First-principles data

A Ge substitutional on Si (GeSi) in tetragonal NaAlSi (#129) (1 out of 8) was studied in r2SCAN, where its substitution energy E_sub equals -0.34 eV.
The (100) surface of WFeIr2 (I4/mmm) (3.8 Å film) was studied in PBEsol+DMFT, where its largest persistent d-electron local moment in the paramagnet equals 2.208 μB and its largest instantaneous d-shell moment m_inst equals 2.577 μB.